Calculated properties

According to r2SCAN+rVV10, LiPb3MnTa4S9 (#160) has a highest magnetic moment on any atom of 3.84 Bohr magnetons, a magnetic polarization J of 0.00 T, a magnitude of the spin polarisation of the Fermi-level density of states of 0.00 % and an energy advantage of parallel spin alignment over the best alternative arrangement of -295.4 meV per magnetic atom.

According to r2SCAN, WMn3Al4Si4 (#12) (remark: the magnetic order is undecided) has a highest magnetic moment on any atom of 0.82 Bohr magnetons, a magnetic polarization J of 0.00 T and a magnitude of the spin polarisation of the Fermi-level density of states of 0.00 %.

At the r2SCAN level, ZrTiCr2SnGe (Pmc21) shows a highest magnetic moment on any atom of 3.05 Bohr magnetons, a magnetic polarization J of 0.04 T and a magnitude of the spin polarisation of the Fermi-level density of states of 1 %.

At the r2SCAN+U level, MgMnScO4 (#8) (remark: the magnetic order is undecided) shows a highest magnetic moment on any atom of 3.95 Bohr magnetons, a magnetic polarization J of 0.59 T and an energy advantage of parallel spin alignment over the best alternative arrangement of 0.0 meV per magnetic atom.

According to r2SCAN, LiMnAl2 (#225) (remark: the magnetic order is undecided) has a highest magnetic moment on any atom of 3.42 Bohr magnetons, a magnetic polarization J of 0.69 T, a magnitude of the spin polarisation of the Fermi-level density of states of 52 % and an energy advantage of parallel spin alignment over the best alternative arrangement of 1 meV per magnetic atom.

According to r2SCAN+U, BaLaMnF7 (#14) (remark: the magnetic order is undecided) has a highest magnetic moment on any atom of 4.23 Bohr magnetons, a magnetic polarization J of 0.39 T and an energy advantage of parallel spin alignment over the best alternative arrangement of 0.0 meV per magnetic atom.

According to r2SCAN, FeRu (#166) has a highest magnetic moment on any atom of 2.99 Bohr magnetons, a magnetic polarization J of 0.00 T, a magnitude of the spin polarisation of the Fermi-level density of states of 0.00 % and an energy advantage of parallel spin alignment over the best alternative arrangement of -98 meV per magnetic atom.

According to r2SCAN+U, HfVO3 (#161) has a highest magnetic moment on any atom of 2.16 Bohr magnetons, a magnetic polarization J of 0.00 T and an energy advantage of parallel spin alignment over the best alternative arrangement of -37 meV per magnetic atom.

According to r2SCAN+rVV10, MoMn3As3 (#2) (remark: the magnetic order is undecided) has a highest magnetic moment on any atom of 3.93 Bohr magnetons, a magnetic polarization J of 0.00 T, a magnitude of the spin polarisation of the Fermi-level density of states of 0.00 % and an energy advantage of parallel spin alignment over the best alternative arrangement of -37 meV per magnetic atom.

At the r2SCAN level, Tl6IrO12 (#148) (remark: the magnetic order is undecided) shows a highest magnetic moment on any atom of 1.08 Bohr magnetons, a magnetic polarization J of 0.14 T and an energy advantage of parallel spin alignment over the best alternative arrangement of 1 meV per magnetic atom.

According to r2SCAN, Cu2PdGeO5 (#10) has a highest magnetic moment on any atom of 0.57 Bohr magnetons and an energy advantage of parallel spin alignment over the best alternative arrangement of -21 meV per magnetic atom.

According to r2SCAN+rVV10, VAuSb (#129) has a highest magnetic moment on any atom of 2.02 Bohr magnetons, a magnetic polarization J of 0.00 T, a magnitude of the spin polarisation of the Fermi-level density of states of 0.00 % and an energy advantage of parallel spin alignment over the best alternative arrangement of -186.7 meV per magnetic atom.

According to r2SCAN, Mo2FeCoIrPt3 (#99) (remark: the magnetic order is undecided) has a highest magnetic moment on any atom of 3.25 Bohr magnetons, a magnetic polarization J of 0.00 T, a magnitude of the spin polarisation of the Fermi-level density of states of 0.00 % and an energy advantage of parallel spin alignment over the best alternative arrangement of -10 meV per magnetic atom.

At the r2SCAN+rVV10 level, NiAs-type MnO (P63/mmc) shows a highest magnetic moment on any atom of 4.11 Bohr magnetons, a magnetic polarization J of 0.00 T and an energy advantage of parallel spin alignment over the best alternative arrangement of -213 meV per magnetic atom. In the lab, MnO (Fm-3m) shows an ordered moment of 4.79 μB (for Mn).

According to r2SCAN, Ag4CdFe2SnO8 (#1) has a highest magnetic moment on any atom of 3.59 Bohr magnetons, a magnetic polarization J of 0.00 T and an energy advantage of parallel spin alignment over the best alternative arrangement of -174 meV per magnetic atom.

At the r2SCAN+U level, BaNi4O8 (P-3m1) shows a highest magnetic moment on any atom of 1.63 Bohr magnetons, a magnetic polarization J of 0.00 T and an energy advantage of parallel spin alignment over the best alternative arrangement of -4 meV per magnetic atom.

According to r2SCAN, MoPO4 (#63) has a highest magnetic moment on any atom of 1.64 Bohr magnetons, a magnetic polarization J of 0.00 T and an energy advantage of parallel spin alignment over the best alternative arrangement of -85 meV per magnetic atom.

According to r2SCAN+rVV10, Ni2O(SO4)2·9H2O (#1) (remark: the magnetic order is undecided) has a highest magnetic moment on any atom of 1.93 Bohr magnetons, a magnetic polarization J of 0.21 T and an energy advantage of parallel spin alignment over the best alternative arrangement of -1 meV per magnetic atom.

According to r2SCAN, Ce2MnSe4 (#4) has a highest magnetic moment on any atom of 4.00 Bohr magnetons and a magnetic polarization J of 0.00 T.

At the r2SCAN level, Nd2TiVO6 (#128) (remark: 4f moments left out) shows a highest magnetic moment on any atom of 1.77 Bohr magnetons, a magnetic polarization J of 0.00 T, a magnitude of the spin polarisation of the Fermi-level density of states of 0.00 % and an energy advantage of parallel spin alignment over the best alternative arrangement of -119.3 meV per magnetic atom.

At the r2SCAN level, Mg2ZrCr (C2/m) shows a highest magnetic moment on any atom of 3.65 Bohr magnetons, a magnetic polarization J of 0.32 T, a magnitude of the spin polarisation of the Fermi-level density of states of 17 % and an energy advantage of parallel spin alignment over the best alternative arrangement of 56 meV per magnetic atom.

According to r2SCAN+rVV10, Cr2InAs3 (#156) has a highest magnetic moment on any atom of 3.38 Bohr magnetons, a magnetic polarization J of 0.01 T, a magnitude of the spin polarisation of the Fermi-level density of states of 8 % and an energy advantage of parallel spin alignment over the best alternative arrangement of -157 meV per magnetic atom.

At the r2SCAN level, CsBeVS3 (#12) (remark: the magnetic order is undecided) shows a highest magnetic moment on any atom of 1.73 Bohr magnetons, a magnetic polarization J of 0.18 T and an energy advantage of parallel spin alignment over the best alternative arrangement of 0.0 meV per magnetic atom.

At the r2SCAN level, ScCo2Pt (#6) (remark: the magnetic order is undecided) shows a highest magnetic moment on any atom of 1.96 Bohr magnetons, a magnetic polarization J of 0.71 T, a magnitude of the spin polarisation of the Fermi-level density of states of 38 % and an energy advantage of parallel spin alignment over the best alternative arrangement of 0.0 meV per magnetic atom.

At the r2SCAN level, TiMo2In (#139) (remark: the magnetic order is undecided) shows a highest magnetic moment on any atom of 1.10 Bohr magnetons, a magnetic polarization J of 0.08 T, a magnitude of the spin polarisation of the Fermi-level density of states of 11 % and an energy advantage of parallel spin alignment over the best alternative arrangement of 0.0 meV per magnetic atom.

At the r2SCAN level, FeSe (#129) shows a highest magnetic moment on any atom of 3.07 Bohr magnetons, a magnetic polarization J of 0.00 T and an energy advantage of parallel spin alignment over the best alternative arrangement of -336 meV per magnetic atom.

At the r2SCAN level, BaLaSn2N3 (#1) shows a highest magnetic moment on any atom of 0.20 Bohr magnetons, a magnetic polarization J of 0.00 T, a magnitude of the spin polarisation of the Fermi-level density of states of 0.00 % and an energy advantage of parallel spin alignment over the best alternative arrangement of -9 meV per magnetic atom.

At the r2SCAN level, MnFe3N4 (#121) (remark: the magnetic order is undecided) shows a highest magnetic moment on any atom of 3.15 Bohr magnetons, a magnetic polarization J of 0.11 T, a magnitude of the spin polarisation of the Fermi-level density of states of 63 % and an energy advantage of parallel spin alignment over the best alternative arrangement of -231 meV per magnetic atom.

According to HSE06+D3, α-Fe2O3 (#167) has a highest magnetic moment on any atom of 3.92 Bohr magnetons, a magnetic polarization J of 0.00 T and an energy advantage of parallel spin alignment over the best alternative arrangement of -256 meV per magnetic atom. As measured, Fe2O3 (R-3c) has an ordered moment of 4.9 μB (α, for Fe) and a saturation magnetisation of 0.00302 T (α, hematite, corundum type, weak ferromagnetism of canted antiferromagnet).

According to r2SCAN, CaMnNbN3 (Cc) has a highest magnetic moment on any atom of 3.74 Bohr magnetons, a magnetic polarization J of 0.00 T and an energy advantage of parallel spin alignment over the best alternative arrangement of -104 meV per magnetic atom.

At the r2SCAN+U level, LaMnHfO5 (Pna21) shows a highest magnetic moment on any atom of 3.34 Bohr magnetons, a magnetic polarization J of 0.00 T and an energy advantage of parallel spin alignment over the best alternative arrangement of -4 meV per magnetic atom.

At the r2SCAN+rVV10 level, CaAl2TaS6 (#2) shows a highest magnetic moment on any atom of 0.34 Bohr magnetons, a magnetic polarization J of 0.00 T and an energy advantage of parallel spin alignment over the best alternative arrangement of -25 meV per magnetic atom.